Ca$_{4}$Ti$_{4}$O$_{11}$ [P1] by r2SCAN+U → electron band mass 1.00 mₑ
Ca2ZnBiSb [Pmmn] by r2SCAN+rVV10 → distance between the nearest zinc and antimony atoms 2.59 Å, distance between the nearest zinc and bismuth atoms 2.72 Å, distance between the nearest calcium and antimony atoms 3.17 Å
La$_{3}$MgAg$_{2}$ [P4/mmm] by r2SCAN → B 44.1 GPa
MnAlSi [Pnma] by r2SCAN → conduction-band effective mass along c 1.1 mₑ, electron mass parallel to the b-axis 1.1 mₑ, electron effective mass along a 2.5 mₑ
Cs$_{2}$OsBr$_{2}$Cl$_{4}$ [I4/mmm] by r2SCAN+rVV10 → in-plane (ab) electron effective mass 18 mₑ, conduction-band effective mass along c 11 mₑ
Mn$_{2}$RhSi [F$\bar{4}$3m] by r2SCAN → average QTAIM charge of Mn 0.57 e, average QTAIM charge of Rh -0.99 e, average QTAIM charge of Si -0.14 e
Y8CuZn2 [C2/m] by r2SCAN → Curie–Weiss temperature 48 K
Sc$_{6}$Ni$_{5}$Ir [Cmmm] by r2SCAN → average QTAIM charge of Sc 1.51 e, average QTAIM charge of Ni -1.38 e, average QTAIM charge of Ir -2.18 e
TlH3F4 [R-3c] by r2SCAN → hole eff. mass (ab plane) 2.4 mₑ, hole effective mass along the c axis 1.2 mₑ
Co$_{13}$Ir$_{2}$ [P$\bar{1}$] by r2SCAN → formation energy 0.02 eV atom⁻¹
Ta$_{3}$FeAl$_{2}$C [Fd$\bar{3}$m] by r2SCAN → DOS at E$_{F}$ 0.23 per eV per atom
CsTa3O6(SeO3)2 [P-3m1] by r2SCAN → bandgap pressure coefficient α$_{P}$ 17.6 meV/GPa, theoretical dE_g/d ln V -0.63 eV, theoretical dE_g^dir/d ln V -0.63 eV, B 35.7 GPa
Bi$_{2}$ZnSe$_{4}$ [C2/m] by r2SCAN+rVV10 → B/G 2.40, v$_{l}$ 2.79 km/s, transverse wave speed c$_{T}$ 1.44 km/s, mean acoustic wave velocity 1.62 km/s, Debye temperature T$_{D}$ 162 K, minimum lattice thermal conductivity κ$_{min}$ 0.36 W/m-K
Cs$_{4}$CaNi$_{3}$F$_{12}$ [R$\bar{3}$m] by r2SCAN+U → magnetic moment 0.30 Bohr magnetons per atom
PuRuSb [P$\bar{6}$2m] by r2SCAN → magnetisation μ$_{0M}$ 0.84 T, spin polarization of the density of states at the Fermi level 64 %
Cs2TiPo3O12 [R-3m] by r2SCAN → V$_{zz}$(Cs) 0.27 ×10²¹ V/m², η of the EFG at Cs 0.00, magnitude of the Cs quadrupole coupling constant 0.023 MHz, highest Cs NQR frequency 0.005 MHz, V$_{zz}$(Ti) -0.47 ×10²¹ V/m², η of the EFG at Ti 0.00